Relaxed structures from a DFT study of interstitial H near the interface of amorphous Al2O3 on SnO(001)

They can include metastable forms and reference structures, such as a clean host or a free molecule. Learned potentials proposed many of the starting structures, and made any amorphous part.

A periodic cell (Al100HO246Sn96, charge -1), relaxed in HSE06+D3(BJ):
443
Lattice="10.7281 10.7281 0 -10.7281 10.7281 0 0 0 28.4067" pbc="T T T"
Sn 4.569 4.624 1.702
Sn -0.748 4.753 1.686
Sn -3.544 7.373 1.689
Sn 7.183 7.373 1.689
Sn -0.994 10.137 1.711
Sn 9.732 10.136 1.711
Sn -3.599 12.693 1.711
Sn 7.129 12.693 1.711
Sn 4.57 15.351 1.702
Sn -0.748 15.481 1.686
Sn 1.787 2.053 1.753
Sn 1.786 12.781 1.752
Sn 1.846 7.482 1.87
Sn -6.406 9.998 1.89
Sn 4.322 9.997 1.888
Sn 1.845 18.209 1.872
O -2.14 3.376 2.728
O -2.141 14.104 2.727
O -4.778 5.94 2.842
O -2.094 6.063 2.828
O 3.259 6.053 2.79
O -4.778 16.668 2.841
O -2.094 16.792 2.827
O 3.259 16.781 2.792
O 0.336 0.78 2.857
O 3.227 3.357 2.934
O 0.599 6.157 2.925
O -4.996 8.621 2.851
O 5.731 8.621 2.852
O -2.301 8.746 2.899
O 8.425 8.747 2.9
O 0.375 8.837 2.855
O -5.04 11.304 2.864
O 5.687 11.304 2.863
O 0.336 11.508 2.858
O 3.227 14.084 2.933
O 0.598 16.884 2.927
O 0.374 19.564 2.856
O 0.533 3.462 2.96
O -7.728 11.406 2.981
O -2.365 11.439 2.983
O 3 11.406 2.98
O 8.363 11.44 2.984
O -4.823 13.985 2.953
O 5.905 13.985 2.952
O 0.533 14.189 2.959
O -7.676 8.703 3.169
O 3.052 8.702 3.17
Sn -0.922 2.09 4.017
Sn -3.446 4.659 3.972
Sn 1.902 4.732 4.046
Sn -0.888 7.431 4.014
Sn -3.645 10.034 4.043
Sn 7.081 10.034 4.044
Sn -0.922 12.818 4.017
Sn -3.446 15.388 3.972
Sn 1.902 15.458 4.046
Sn -0.889 18.158 4.015
Sn -6.184 7.277 4.059
Sn 4.544 7.276 4.059
Sn -9.085 10.136 4.109
Sn 1.645 10.136 4.109
Sn -6.249 12.719 4.075
Sn 4.479 12.717 4.073
Sn 1.819 1.968 6.538
Sn -0.76 4.67 6.519
Sn -3.502 7.302 6.528
Sn 1.865 7.339 6.541
Sn 7.22 7.304 6.535
Sn -6.302 9.947 6.537
Sn 4.423 9.938 6.549
Sn -0.939 10.029 6.539
Sn 9.782 10.028 6.537
Sn -3.555 12.658 6.529
Sn 1.814 12.693 6.539
Sn 7.175 12.659 6.528
Sn -6.124 15.307 6.537
Sn 4.604 15.308 6.531
Sn -0.759 15.397 6.52
Sn 1.857 18.06 6.533
O 0.395 0.656 7.634
O -2.126 3.307 7.59
O 3.276 5.946 7.607
O -4.929 8.595 7.635
O 0.433 8.704 7.625
O -4.965 11.273 7.617
O 5.758 11.275 7.618
O 0.395 11.385 7.64
O -2.124 14.034 7.588
O -2.086 16.726 7.643
O 3.275 16.669 7.605
O 0.425 19.425 7.613
O 0.55 3.338 7.709
O 3.238 3.259 7.668
O -4.763 5.909 7.666
O -2.087 5.994 7.651
O 0.598 6.022 7.695
O 5.794 8.593 7.657
O -2.244 8.667 7.716
O 8.475 8.673 7.722
O -7.656 11.303 7.669
O 3.072 11.303 7.675
O -2.29 11.355 7.728
O 8.437 11.357 7.728
O -4.807 13.956 7.746
O 3.24 13.983 7.661
O 5.918 13.957 7.743
O 0.552 14.064 7.713
O -4.765 16.638 7.673
O 0.601 16.743 7.703
O -7.607 8.618 7.768
O 3.123 8.619 7.796
Sn -0.867 1.979 8.799
Sn -3.434 4.608 8.8
Sn 1.921 4.641 8.809
Sn 4.546 7.245 8.824
Sn -6.183 7.255 8.806
Sn -0.818 7.337 8.814
Sn -8.98 9.998 8.81
Sn -3.619 9.974 8.816
Sn 1.747 10.001 8.829
Sn 7.109 9.978 8.826
Sn -6.223 12.622 8.826
Sn 4.502 12.62 8.813
Sn -0.871 12.707 8.801
Sn -3.435 15.334 8.806
Sn 1.924 15.368 8.807
Sn -0.824 18.064 8.812
Sn -0.702 4.56 11.246
Sn -0.733 15.28 11.243
Sn -3.536 7.244 11.29
Sn -6.293 9.839 11.345
Sn -0.923 9.992 11.312
Sn 9.799 9.981 11.278
Sn -8.847 12.56 11.276
Sn -3.559 12.589 11.346
Sn 1.857 12.592 11.251
Sn 7.184 12.619 11.299
Sn -6.043 15.235 11.319
Sn 4.691 15.227 11.284
Sn 1.981 17.964 11.288
Sn 2.058 7.204 11.391
Sn 7.145 7.247 11.36
Sn 4.467 9.857 11.435
O -2.071 3.255 12.349
O 3.215 5.68 12.26
O -2.049 5.926 12.347
O 3.303 13.881 12.34
O -4.608 16.432 12.333
O -1.981 16.688 12.345
O 0.476 19.322 12.339
O 0.401 0.575 12.363
O 0.622 3.254 12.419
O -4.704 5.852 12.447
O 0.611 5.977 12.45
O -4.971 11.172 12.418
O 5.779 11.264 12.43
O 8.45 11.303 12.438
O 0.388 11.354 12.35
O -7.405 13.775 12.426
O -2.083 13.976 12.351
O 0.607 13.986 12.434
O 3.354 16.562 12.365
O 0.693 16.661 12.434
O -4.909 8.526 12.462
O -2.246 8.555 12.546
O 0.389 8.681 12.466
O -7.657 11.148 12.458
O 3.069 11.233 12.475
O -2.302 11.256 12.517
O -7.583 8.49 12.623
O 5.899 8.597 12.561
O 8.583 8.613 12.573
O 5.974 13.926 12.556
O -4.759 13.811 12.658
O 3.097 8.541 12.78
Sn -0.753 17.977 13.348
Sn -0.801 7.246 13.363
Sn 2.057 4.479 13.514
Sn 2.022 15.223 13.505
Sn -0.813 1.932 13.572
Sn -3.383 4.543 13.597
Sn -8.98 9.921 13.628
Sn -3.623 9.91 13.63
Sn 4.508 12.549 13.649
Sn -0.828 12.682 13.593
Sn -3.426 15.274 13.608
Sn -6.151 7.152 13.67
Sn 1.706 10.028 13.676
Sn 7.18 9.996 13.664
Sn -6.203 12.504 13.67
Sn 4.55 7.914 14.271
H 4.709 9.733 14.622
O -0.278 4.555 15.634
O -0.241 15.298 15.626
Al -0.36 6.511 15.873
Al -0.322 17.259 15.871
O 1.47 6.249 16.072
O 1.508 16.993 16.075
O 3.065 8.724 16.443
O -7.647 8.795 16.437
Al 1.346 4.517 16.505
Al 1.37 15.267 16.522
O 0.077 8.193 16.684
O 0.099 18.931 16.679
O -1.804 6.052 16.932
O -1.781 16.789 16.916
O 2.551 3.463 17.028
Al 1.824 7.689 16.98
O 2.562 14.187 17.016
Al 1.869 18.451 16.961
Al -1.208 4.382 17.12
Al -1.191 15.117 17.101
O 0.538 1.589 17.343
O -1.861 10.77 17.324
O 8.869 10.77 17.326
O 0.538 12.318 17.331
O -2.105 2.97 17.607
Al -6.874 9.783 17.598
Al 3.849 9.766 17.569
O -2.094 13.709 17.599
Al -0.87 20.019 17.647
Al -0.878 9.291 17.653
O -4.929 14.755 17.689
O 5.794 14.756 17.691
Al -8.569 12.721 17.822
Al 2.163 12.716 17.803
Al -1.055 1.515 17.903
O -7.363 11.423 17.912
O 3.358 11.406 17.879
Al -1.052 12.246 17.897
O -2.434 8.538 17.984
O 8.298 8.536 17.968
O -5.087 9.405 17.991
O 5.634 9.39 17.973
O 0.272 4.699 18.064
O 0.285 15.438 18.057
Al -3.409 10.212 18.195
Al 7.318 10.206 18.183
Al -2.38 6.845 18.392
Al -3.77 13.706 18.391
Al 6.947 13.699 18.392
Al -2.375 17.571 18.376
O -6.366 6.683 18.501
O 4.361 6.675 18.504
O 1.713 7.089 18.671
O -4.027 11.962 18.713
O 6.692 11.954 18.707
O 1.722 17.835 18.661
O -3.98 6.63 18.924
O -3.976 17.356 18.91
Al -5.006 5.141 19.027
Al -5.201 7.899 18.98
Al 5.527 7.893 18.976
Al -5.005 15.867 19.025
O -7.683 9.313 19.116
O 3.032 9.306 19.092
O -0.038 9.426 19.221
O -0.037 20.157 19.219
Al 0.481 5.901 19.375
Al 0.488 16.645 19.365
O -1.169 1.226 19.623
O -1.282 6.189 19.597
O -1.162 11.957 19.616
O -1.278 16.921 19.587
Al 3.218 6.156 19.7
O -8.539 12.669 19.688
O 2.2 12.667 19.669
Al 3.219 16.894 19.698
O -3.667 4.075 19.818
Al -7.727 11.004 19.821
Al 3.001 10.996 19.803
O -3.663 14.806 19.818
Al 1.564 8.571 19.935
Al 1.564 19.306 19.933
O -3.067 10.114 19.979
O 7.656 10.105 19.969
O 1.875 5.013 20.206
O 1.878 15.745 20.194
O 4.547 5.137 20.433
O 4.546 15.87 20.431
Al -1.208 10.079 20.456
Al 9.518 10.08 20.453
Al -4.319 11.504 20.474
Al 6.407 11.496 20.467
O 4.545 11.309 20.643
O -5.061 8.39 20.707
O 5.666 8.386 20.701
O -6.181 11.316 20.654
Al 2.08 3.304 20.811
O 0.527 7.278 20.787
Al 2.083 14.032 20.793
O 0.53 18.008 20.78
O 2.978 7.352 21.037
O 2.979 18.081 21.042
Al -0.761 2.015 21.089
O -8.853 9.994 21.088
O 1.882 9.99 21.081
Al -0.758 12.744 21.084
O -1.809 8.469 21.312
O -1.808 19.196 21.308
Al -1.327 6.685 21.366
O -4.497 13.016 21.432
O 6.228 13.009 21.425
Al -1.326 17.412 21.358
Al -3.52 9.004 21.53
Al 7.209 8.999 21.525
O 0.551 3.058 21.588
Al -3.501 3.874 21.578
O 0.556 13.787 21.575
Al -3.497 14.607 21.579
O -1.899 3.144 21.825
O -0.676 11.123 21.836
O 10.049 11.121 21.839
O -7.185 13.891 21.805
O -1.895 13.872 21.823
O 3.542 13.89 21.793
O -2.873 5.801 21.903
Al -6.284 7.914 21.911
Al 4.444 7.913 21.907
O -2.873 16.529 21.899
Al -6.121 12.52 21.965
Al 4.603 12.516 21.955
Al 1.469 6.422 22.073
O -3.898 10.674 22.105
O 6.834 10.67 22.099
Al 1.471 17.152 22.069
Al 4.323 4.836 22.219
Al 4.321 15.564 22.215
O -0.164 5.584 22.344
O -0.163 16.313 22.338
O -5.756 6.482 22.724
O 4.972 6.483 22.722
Al -8.648 9.468 22.738
Al 2.082 9.468 22.734
Al -0.637 3.903 22.91
O 2.615 5.283 22.897
Al -0.633 14.633 22.906
O 2.614 16.011 22.894
O -6.888 9.206 22.961
O 3.841 9.205 22.956
O -4.733 15.044 23.004
O 5.992 15.039 22.998
Al -4.017 6.345 23.13
O -3.846 8.232 23.087
O 6.882 8.23 23.084
Al -4.017 17.07 23.13
O 1.481 7.837 23.227
O 1.479 18.565 23.227
O -6.355 11.798 23.55
O 4.371 11.796 23.542
Al -0.243 0.563 23.554
Al -3.369 11.332 23.609
Al -0.241 11.293 23.552
Al 7.361 11.33 23.605
O -9.381 10.599 23.834
O 1.348 10.599 23.829
O -0.25 2.289 23.907
O -0.242 13.019 23.9
O -1.807 10.674 24.106
O 8.92 10.671 24.107
O -3.456 12.988 24.117
O 7.273 12.986 24.114
O -1.624 4.389 24.329
Al -6.078 9.969 24.348
Al 4.65 9.968 24.344
O -1.622 15.117 24.326
Al 2.642 4.814 24.623
O -6.75 14.387 24.64
O 3.978 14.386 24.634
Al 2.643 15.543 24.62
Al -4.885 14.068 24.665
Al 5.844 14.066 24.66
O -3.601 6.62 24.832
O -4.333 10.387 24.815
O 6.394 10.386 24.81
O -3.6 17.348 24.831
Al 1.44 7.433 24.932
Al -3.814 8.428 24.888
Al 6.914 8.428 24.885
Al 1.44 18.16 24.932
Al -7.012 12.543 25.085
Al 3.716 12.543 25.077
O 1.06 4.286 25.187
O -5.607 8.398 25.246
O 5.121 8.397 25.243
O 1.061 15.016 25.185
Al -2.356 2.979 25.402
O 2.879 6.422 25.405
O -0.065 6.704 25.447
Al -2.356 13.71 25.403
O 2.88 17.15 25.403
O -0.065 17.433 25.446
Al 0.472 2.534 25.546
Al 0.474 13.264 25.541
O -7.142 10.606 25.621
O 3.586 10.605 25.616
Al -0.654 5.013 25.683
O -8.655 12.547 25.68
O 2.075 12.547 25.676
Al -0.653 15.742 25.681
O 1.422 8.896 25.805
Al -9.061 10.712 25.796
Al 1.668 10.712 25.793
O 1.424 19.623 25.806
O -0.061 0.564 25.929
O -3.764 4.014 25.878
Al -1.662 10.582 25.887
Al 9.065 10.581 25.889
O -0.06 11.294 25.923
O -5.452 12.755 25.875
O 5.275 12.754 25.868
O -3.762 14.744 25.881
O -2.27 8.844 26.003
O 8.456 8.843 26.004
Al -3.678 5.697 26.328
Al -6.42 7.199 26.289
Al 4.308 7.2 26.288
Al -3.677 16.428 26.328
O -0.89 3.304 26.427
Al -4.431 11.458 26.412
Al 6.296 11.458 26.407
O -2.727 11.891 26.41
O 8 11.891 26.409
O -0.888 14.032 26.424
Al -1.143 7.536 26.65
Al -1.143 18.264 26.65
O -1.969 5.96 26.833
O -1.969 16.688 26.832
O -5.193 6.212 26.974
O 5.535 6.214 26.973
O -7.315 8.229 27.424
O 3.412 8.231 27.422
Al -6.864 9.983 27.384
Al 3.864 9.985 27.38
Al 1.586 8.677 27.599
O -5.227 10.502 27.574
O 5.5 10.503 27.57
Al 1.587 19.403 27.601
O -8.614 10.396 27.673
O 2.114 10.398 27.67
O -0.061 8.132 27.862
O -0.061 18.86 27.863
